SnP2N4 (#35) by HSE06 => theoretical band-gap energy 3.8 eV
Ba2MgPd3Sb4 (P-4m2) by r2SCAN+rVV10 => (ρλ)_max (worst transport axis) 57.4 ×10⁻¹⁶ Ω m²
Zr3S (Cmcm) by r²SCAN => ε″ (interband, 3 eV) 15, ε″ (interband, 5 eV) 9.1
C15H16N2O4S (#2) by r2SCAN+rVV10 shifted to the HSE06 gap => long-wavelength refractive index 1.72, ε_inf 2.97, refractive index at 589 nm 1.76, long-wavelength Δn 0.085, Δn at 589 nm 0.092, Abbe number V_d 26
VCo2Pt3 (Cmmm) by r²SCAN => partial DOS of V 3d states at E_F per eV and V atom 1.10, partial DOS of Co 3d states at E_F per eV and Co atom 0.88, partial DOS of Pt 5d states at E_F per eV and Pt atom 0.28
C26H26Br2O2P2 (#2) by r2SCAN with spin–orbit coupling => energy separation of the spin-split valence bands 0.00 meV, α (VB spin splitting) 0.00 eV Å, energy separation of the spin-split conduction bands 0.00 meV, conduction-band spin-splitting coefficient α 0.00 eV Å
LaNiSb (#187) by r²SCAN => electric field gradient V_zz at La -3.95 ×10²¹ V/m², EFG asymmetry (La) 0.00, unsigned quadrupole coupling constant (QCC) of La 19.7 MHz, position of the highest-frequency peak in the lanthanum NQR spectrum 4.22 MHz, electric field gradient V_zz at Ni 6.33 ×10²¹ V/m², EFG asymmetry (Ni) 0.00
Ba3Zn3Ga2 (#63) by r²SCAN => spectral position of the reflectivity minimum 620 nm, R at the reflectance dip 43 %
BaSrPd4 (F-43m) by r²SCAN => perceptual lightness L* 79, a* value -9, CIE 1976 b* coordinate 13, C* (CIELAB color) 15
BaRhIn (#14) by r²SCAN => ε″ (interband, 3 eV) 9.6, ε″ (interband, 5 eV) 3.9
Pt2AuIn2 (#127) by r²SCAN => (ρλ)_max (worst transport axis) 14.0 ×10⁻¹⁶ Ω m²
NaNdP2S6 (#2) by HSE06 (remark: 4f levels left out) => theoretical band-gap energy 3.6 eV
Co3Ir (#65) by r²SCAN => ⟨q_Bader⟩(Co) 0.24 e, ⟨q_Bader⟩(Ir) -0.72 e
La3Ru2Cu (P4/mmm) by r²SCAN => absorption cross section per particle volume (C_abs/V) for a small sphere immersed in water, 400 to 700 nm 13 μm²/μm³, absorption cross section per particle volume (C_abs/V) for a small sphere immersed in water, 700 to 1350 nm 4.7 μm²/μm³
C11H9ClN2 (#2) by r2SCAN+rVV10 => electron band mass 3.60 mₑ
TiAuZn4 (P6/mmm) by r²SCAN => modulus of elasticity in shear 47.4 GPa, E 125 GPa, Poisson's ratio 0.32, mass per unit volume 9.36 g cm⁻³, B 117 GPa, universal anisotropy factor A_U 0.81
GeVO4 (#82) by r2SCAN+U shifted to the HSE06 gap => photon energy at which the direct absorption coefficient reaches 1 μm⁻¹ 2.94 eV, theoretical absorption onset relative to the band gap 0.14 eV, photon energy at which the direct absorption coefficient reaches 10 μm⁻¹ 4.00 eV, 589 nm absorption coefficient due to k-conserving transitions 0.00 per μm, ideal solar cell efficiency for a 0.5 μm thick absorber with direct absorption only 3.9 %
TiFeCo2 (#123) by r2SCAN with spin–orbit coupling => spin-only magnetisation 1.32 T
FrSmO2 (#166) by HSE06 (remark: 4f levels left out) => theoretical minimum direct band gap 3.87 eV, theoretical E_gap with SO coupling 3.67 eV, theoretical lowest direct energy gap with spin–orbit effects 3.78 eV
MgSn3Te4 (#123) by r2SCAN+rVV10 => avg. Bader vol. (Mg) 7.7 Å3, avg. Bader vol. (Sn) 25.2 Å3, avg. Bader vol. (Te) 40.2 Å3
Ba12Pd5In (#71) by r²SCAN => Pd–Pd nearest-neighbor distance 2.79 Å, NN Ba–Pd separation 3.11 Å, NN Ba–In separation 3.99 Å
Ti2V2Co (#139) by r²SCAN => electric field gradient V_zz at Ti -0.58 ×10²¹ V/m², EFG asymmetry (Ti) 0.00, unsigned quadrupole coupling constant (QCC) of Ti 3.46 MHz, position of the highest-frequency peak in the titanium NQR spectrum 0.741 MHz, electric field gradient V_zz at V 3.27 ×10²¹ V/m², EFG asymmetry (V) 0.00
Y3Ag2Zn4 (#12) by r²SCAN => real permittivity ε′ at 633 nm -10, imaginary relative permittivity (2nk) at 633 nm 9.4
Na3Fe(BO3)(PO4) (#11) by r2SCAN+U => energy above the hull (EAH) 26 meV atom⁻¹, mass per unit volume 3.06 g cm⁻³
Sc3NiZn2 (P4/mmm) by r²SCAN => avg. Bader vol. (Sc) 11.8 Å3, avg. Bader vol. (Ni) 22.2 Å3, avg. Bader vol. (Zn) 23.6 Å3
LiAc2IrO6 (#148) by r²SCAN => iridium site moment 0.84 μB, oxygen site moment 0.12 μB
IrZnIn2 (#194) by r²SCAN => second-order elastic constant C11 200 GPa, second-order elastic constant C12 125 GPa, second-order elastic constant C13 70.7 GPa, second-order elastic constant C33 234 GPa, second-order elastic constant C44 43.6 GPa
Pt3Cu3Zn2 (#47) by r²SCAN => perceptual lightness L* 81, a* value 1, CIE 1976 b* coordinate 1, C* (CIELAB color) 2
La2HfVN5 (#36) by r2SCAN shifted to the HSE06 gap => index of refraction along a at a wavelength of 589 nm 3.24, refractive index for 589 nm light polarised parallel to the b-axis 3.15, refractive index along the c axis at 589 nm 2.97
SrWO4 (#36) by r²SCAN => electron effective mass m_e* along the a direction 0.92 mₑ, electron effective mass along the c axis 1.5 mₑ, electron effective mass along b 2.1 mₑ
K2LiLuSb2 (#72) by r2SCAN+rVV10 => c-axis hole mass m_h,c 0.56 mₑ, hole mass along the a-axis 0.57 mₑ, hole effective mass along the b axis 7.8 mₑ
Ba2ZnUTe5 (#36) by r2SCAN+rVV10 => occupied U 5f band centre relative to the VBM -0.85 eV, number of electrons in occupied 5s states per Te atom 1.8, occupied Te 5s band centre relative to the VBM -10.57 eV, number of electrons in occupied 5p states per Te atom 4.9, occupied Te 5p band centre relative to the VBM -2.10 eV